anatase titania (I4_1/amd, tetragonal), titanium vacancy defect (Vac_Ti), total magnetization (μB): 1 for q = -3, 0 for q = -4; hybrid DFT (HSE06) (remark: one charge is never the lowest (negative U); from an extrapolated curve; such values missed their lab check); ΔE_rel at q = -3, initial geometry q = -4 1.29 eV; mean number of phonons emitted (Huang–Rhys factor) on relaxing in charge state -3 from the charge -4 geometry 27
ZrSiO4 in non-crystalline form, one Ne atom, at one cell's bottleneck, in a ring of 2 Zr, 4 Si and 6 O atoms, centred 1.61 Å from the nearest atom of the undisturbed glass, closest contact Ne to O 2.32 Å; transition-state theory on r2SCAN+rVV10 (remark: not checked against measurements; a learned potential made the glass; uncertain by an order of magnitude or more; a real film may be far more permeable); cell-specific log10 permeability (mol/(m s Pa), dilute gas, T = 25 °C) -34.8; cell-specific log10 permeability (mol/(m s Pa), dilute gas, T = 200 °C) -27.1; cell-specific log10 permeability (mol/(m s Pa), dilute gas, T = 400 °C) -23.1; cell-specific log10 permeability (mol/(m s Pa), dilute gas, T = 900 °C) -19.2
the aqueous cleavage of the Si-Si bond of Si(OH)-Si at a corner of a ten-atom cage cut from silicon and capped with H, as on a (111) face (a cluster model of silicon) by OH⁻, 3 further explicit waters, etchant at 1 mol/L, associative path; B3LYP-D4/C-PCM (remark: this method missed its lab check); free energy difference at 25 °C between the two points that fix the ωB97M-V barrier (upper minus lower) 74.2 kJ/mol
a-In–Ga–Zn–O with cation ratio In:Ga:Zn = 3:1:1, O atom (bonded to 1 In, 1 Ga and 2 Zn; 3.91 Å from the defect) at an O vacancy holding one H (charge -1; as H on metal; the missing O was bonded to 2 In and 1 Ga; nearest metals In at 2.0 Å, Ga at 2.2 Å, In at 2.3 Å, In at 3.4 Å and Ga at 3.6 Å); LAK on r2SCAN geometries (remark: such values missed their lab check; a learned potential made the glass; metals trap two of the electrons, and in HSE06 such forms are almost never as stable as charge +1); C_Q (e²qQ/h) of ¹⁷O -2.05 MHz
Ga-Zn-O in the amorphous phase (Ga:Zn at. ratio 2:1), O atom (bonded to 2 Ga and 1 Zn; 3.11 Å from the defect) at an O vacancy (charge +2; the missing O was bonded to 3 Ga; nearest metals Ga at 2.7 Å, Ga at 2.7 Å, Ga at 3.3 Å, Zn at 3.3 Å and Ga at 3.3 Å); DFT (r2SCAN) (remark: such values missed their lab check; a learned potential made the glass); C_Q (e²qQ/h) of ¹⁷O 5.53 MHz; asymmetry ηQ of the quadrupole coupling tensor 0.53
α-aluminium oxide (R-3c, rhombohedral), magnesium–silicon defect pair (Mg_Al–Si_Al), charge +1, spin 1/2, about C1 symmetry, nucleus: O with 3 Al at 1.87 to 2.05 Å and 1 Mg at 2.33 Å, with the most spin; DD-PBE0 on HSE06 geometries; isotropic part of the ¹⁷O hyperfine tensor -56.5 MHz; uniaxial hyperfine constant b of the oxygen-17 nucleus (A∥ = a + 2b) -118 MHz; CQ(¹⁷O) -13.2 MHz; N↑ − N↓ in the atom's Voronoi cell 0.762 electrons
single Sb atom adsorbed on W(211); transition-state theory on r2SCAN+rVV10 with PBEsol's prefactor (remark: this method missed its lab check on barriers; the program warned about an electronic state; the slab's magnetism may be an artefact); site-to-site jump frequency per path along the second-easiest direction at 25 °C 1.9e-12 s⁻¹; site-to-site jump frequency per path along the second-easiest direction at 100 °C 1.2e-07 s⁻¹; site-to-site jump frequency per path along the second-easiest direction at 250 °C 0.038 s⁻¹; site-to-site jump frequency per path along the second-easiest direction at 400 °C 41 s⁻¹
a-In–Ga–Zn–O with cation ratio In:Ga:Zn = 1:4:1, O atom (bonded to 3 Ga; 2.38 Å from the defect) at an O vacancy (charge 0; the missing O was bonded to 3 Ga and 1 Zn; nearest metals Ga at 1.4 Å, Ga at 1.8 Å, Ga at 2.4 Å, Zn at 2.5 Å and Ga at 3.7 Å); HSE06 on r2SCAN geometries (remark: such values missed their lab check; a learned potential made the glass); C_Q (e²qQ/h) of ¹⁷O -6.29 MHz